First-principles data

With r2SCAN+rVV10 with HSE06 band edges, we obtain for SiGe(110) deposited on SrMg$_{2}$As$_{2}$(0001) a VBO (SiGe relative to SrMg$_{2}$As$_{2}$) of 0.55 eV and a CBO (SiGe relative to SrMg$_{2}$As$_{2}$) of -0.30 eV.